Computed values

We ran GFN1-xTB (tight binding) on Ga5AlPAs5 (space group Pm) and found that its lowest optical phonon at the zone centre (negative if imaginary) is 45.44 cm⁻¹.

We ran DFT (PBEsol) on ZrAg (space group R-3m) and found that its density of states within about 0.2 eV of the Fermi level is 1.022 states/eV per atom, its mean Fermi velocity is 4.058 10⁵ m/s, its shear modulus (Hill average) is 22.46 GPa, its Young's modulus (Hill average) is 62.86 GPa, its energy relative to the P4/nmm structure is 214.4 meV/atom and its Poisson's ratio (Hill average) is 0.400.

We ran PET-OMat-S (machine-learned potential) on ordered Sn0.5Ge0.5O2 (space group Pmn21) (+2% equibiaxial strain in (010)) and found that its energy relative to the unstrained cell is 8.108 meV/atom and its mean in-plane stress, positive in tension is 5.579 GPa.

When WPdGe2 (space group P21) is calculated with PET-OMat-S (machine-learned potential), the volume is 15.8 Å³ per atom.